Compound  Space group  Case  Functional  Remark  Result
BaYLiSe3  Cmcm  -  r²SCAN  -  electron band mass 0.48 m0
Lu2WMo  P4mm  fixed Sc2WMo cell  SCAN  -  calculated energy gap 0.00 eV
U2Ta  I4/mmm  -  GGA-PBEsol  without LO-TO splitting  ω_max(Γ) 140 cm-1
Rb3AlF6  I4/m  -  DFT-LDA  -  calculated Eg (direct) 5.979 eV
CsRbOsCl4Br2  I-4m2  -  PET-OMat-S (machine-learned potential)  -  second-order elastic constant C44 6.62 GPa; Hill-averaged Poisson ratio 0.249; longitudinal acoustic velocity (polycrystalline average) 1.980 km/s; shear sound speed (polycrystalline) 1.144 km/s; Debye temperature (elastic) 118.2 K
CaZnOTe  P63mc  -  GGA-PBEsol  -  E_f -1.62 eV per atom
Cs2Li2ZrSe4  C222  -  GGA-PBEsol  -  cell volume per atom 30.9 Å3/atom
VMo3Au2  P1  -  GGA-PBEsol  -  E_f 0.10 eV per atom